[r2SCAN] CsKZrF₆ (#149): lattice constant a = 6.448 Å, lattice constant c = 5.788 Å, density = 3.005 g/cm³, mean distance to the nearest neighbour = 2.200 Å, shortest distance from F to its first shell of neighbours = 2.020 Å, longest distance from F to its first shell of neighbours = 2.020 Å
[r2SCAN] ordered Ga₀.₅Al₀.₅P (#115), under biaxial strain of -0.5% in the (001) plane: lattice constant a = 3.845 Å, lattice constant c = 5.483 Å, density = 3.251 g/cm³, mean distance to the nearest neighbour = 2.361 Å, shortest distance from Ga to its first shell of neighbours = 2.362 Å, longest distance from Ga to its first shell of neighbours = 2.362 Å
[r2SCAN] SnC (#156): lattice constant a = 3.567 Å, lattice constant c = 29.15 Å, density = 6.756 g/cm³, mean distance to the nearest neighbour = 2.184 Å, shortest distance from Sn to its first shell of neighbours = 2.183 Å, longest distance from Sn to its first shell of neighbours = 2.191 Å
[r2SCAN] Hg₃ZnSeTe₃ (#6): lattice constant a = 7.768 Å, lattice constant b = 4.501 Å, lattice constant c = 7.807 Å, density = 7.287 g/cm³, mean distance to the nearest neighbour = 2.678 Å, β of the conventional cell = 109.5 °
[r2SCAN] Ni3Sn-type LaAl₃: lattice constant a = 6.718 Å, lattice constant c = 4.596 Å, density = 4.064 g/cm³, mean distance to the nearest neighbour = 2.864 Å; vs observed: a = 6.667, c = 4.616 Å (Ni3Sn type, X-ray powder diffraction), density 4.12 g/cm³ (X-ray density)
[HSE06] AgMg₂AlTe₄ (#121), 1.5 GPa: lattice constant a = 6.365 Å, density = 4.614 g/cm³, mean distance to the nearest neighbour = 2.667 Å, mean distance from the Mg site to its 4 nearest neighbours = 2.758 Å
[r2SCAN] Cd₂SnSiAs₄ (#121): lattice constant a = 5.829 Å, lattice constant c = 12.28 Å, density = 5.344 g/cm³, mean distance to the nearest neighbour = 2.478 Å
[PBEsol] CaLa₂Al₂ (#65): lattice constant a = 4.303 Å, lattice constant b = 16.16 Å, lattice constant c = 4.430 Å, density = 4.008 g/cm³, mean distance to the nearest neighbour = 2.999 Å
[HSE06] HgGa₂Se₄ (#111): lattice constant a = 5.517 Å, lattice constant c = 6.049 Å, density = 5.915 g/cm³, mean distance to the nearest neighbour = 2.469 Å; vs observed: HgGa2Se4 (defect chalcopyrite, I-4): density 6.18 g/cm³
[r2SCAN] TaMnFeSn (F-43m): lattice constant a = 6.093 Å, density = 12.05 g/cm³, mean distance to the nearest neighbour = 2.638 Å
[PBEsol] WAg (#129): lattice constant a = 4.197 Å, lattice constant c = 7.465 Å, density = 14.74 g/cm³, mean distance to the nearest neighbour = 2.704 Å
[HSE06] Pb₂CdS₂Se (#164): lattice constant a = 4.144 Å, lattice constant c = 10.17 Å, density = 7.358 g/cm³, mean distance to the nearest neighbour = 2.895 Å